Calculated properties

When In3AlO6 (space group R3) is calculated with GW (G₀W₀@PBE), the calculated energy gap is 3.49 eV.

We ran PBE+D3(BJ) on HfSnS₂Se₂ (space group P2/m) and found that its average layer spacing d_avg is 5.896 angstrom.

When alpha-B(0001) (4.2 Å film) is calculated with GGA-PBEsol, the surface energy γ is 3.59 J/m2.

When Ba4TeSe3 (space group Pm-3m) is calculated with MACE-MPA-0+D3(BJ) (machine-learned potential), the bulk modulus is 40 GPa.